Computed values

DFT-HSE06 run on O interstitial in low-density amorphous InGaZnO₄ (5.24 g/cm³), at a site where it rests at charge 0 as a peroxide ion, with O bonded to Zn at 1.96 Å, Zn at 2.10 Å, In at 2.23 Å, and O bonded to Zn at 2.01 Å, In at 2.32 Å, Fermi level at the conduction band minimum, against ½O2 (remark: a learned potential made the glass; not checked against measurements, and a related check on crystals missed; one site in one model) finished: ΔE_f (charge 0) = 0.86 eV, ΔE_f (charge -2) = -1.05 eV